Calculated properties

- Sr2InAl3 (Cm): r2SCAN plasma frequency 2.48 eV, rms Fermi velocity 5.63 ×10⁵ m/s, resistivity times mean free path 49.1 ×10⁻¹⁶ Ω m², lowest plasma frequency 1.93 eV, highest plasma frequency 3.09 eV, resistivity times mean free path along best axis 34.1 ×10⁻¹⁶ Ω m²
- Hf2Nb3Ge4 (P21/c): r2SCAN plasma frequency 3.17 eV, rms Fermi velocity 4.47 ×10⁵ m/s, resistivity times mean free path 22.8 ×10⁻¹⁶ Ω m², lowest plasma frequency 2.97 eV, highest plasma frequency 3.45 eV, resistivity times mean free path along best axis 20.0 ×10⁻¹⁶ Ω m²
- Np3CrRb3Se8 (R-3m): r2SCAN+rVV10 plasma frequency 0.96 eV, rms Fermi velocity 2.50 ×10⁵ m/s, resistivity times mean free path 137 ×10⁻¹⁶ Ω m², lowest plasma frequency 0.05 eV, highest plasma frequency 1.17 eV, resistivity times mean free path along best axis 91.1 ×10⁻¹⁶ Ω m²
- Cu4SrSb2 (P4_2/mnm): r2SCAN plasma frequency 3.57 eV, rms Fermi velocity 5.78 ×10⁵ m/s, resistivity times mean free path 24.0 ×10⁻¹⁶ Ω m², lowest plasma frequency 3.18 eV, highest plasma frequency 4.24 eV, resistivity times mean free path along best axis 17.2 ×10⁻¹⁶ Ω m²